Simulation summary

r2SCAN meta-GGA predicts that a neutral Sn-on-Ge antisite (site 14 of 15) in SnGe15 (Cm) (48-atom cell, Sn-rich) has an energy of formation of 0.24 eV.
SevenNet-l3i5 (machine-learned potential) predicts that Mo2Co3Si4 (Imm2) has a cell volume per atom of 13.8 Å³/atom.
HSE06+D3(BJ) predicts that Pt₄SnS₁₀ (C2/m, #12) has a calculated largest gap near E_F of 1.621 eV and a calculated E_LUMO − E_HOMO of 1.621 eV.
PBEsol+U predicts that a (100) slab of H₂MnOCl₂ (Pnma, #62) (13.3 Å film) has an EA of 2.16 eV.
N12 predicts that a (101̄0) slab of CdPb₃S₂Se₂ (R3̄m, #166) (3.6 Å film) has a valence band maximum below the vacuum level of 4.15 eV.
HSE06 hybrid DFT gives neutral interstitial Cu in RuSr₃NaO₆ (R3̄c, #167) (44-atom cell) (remark: not the ground state) a calculated largest gap near E_F of 0.724 eV, a calculated E_LUMO − E_HOMO of 0.331 eV, a M_tot per cell of 11 Bohr magnetons and a highest spin moment of any atom of 1.837 Bohr magnetons.
r2SCAN meta-GGA gives the neutral Zn vacancy (site 3 of 7) in Zn₇CdO₈ (P3m1, #156) (48-atom cell) a highest spin moment of any atom of 0.392 Bohr magnetons.
DFT (PBEsol) predicts that a Zr-on-In substitution in hexagonal gadolinium indate (1 in 6) has a substitutional energy of -4.08 eV.
r2SCAN meta-GGA predicts that a (001) slab of PdRu₆Nb₅ (Immm, #71) (12.7 Å film) has a work function φ of 4.60 eV.
DFT (PBEsol) gives the (11-20) surface of HgGeSe (P3m1) (3.9 Å film) an average nearest-neighbor distance ⟨d_NN⟩ of 2.547 angstrom, a film thickness measured between the outermost atomic centers of 2.163 angstrom and a shortest nearest-neighbor distance of 2.510 angstrom.
MACE-MPA-0 (machine-learned potential) predicts that a Ge-on-O substitution (site 3 of 4) in beta-strontium orthosilicate (1 in 16) has a substitutional energy of 8.26 eV.
vdW-DF2 gives a (101) slab of Al₅Ni₂TaTi₂ (P4/mbm, #127) (7.1 Å film) a density of electronic states g(E) within roughly 0.2 eV on either side of the Fermi level of 0.841 states/eV per atom.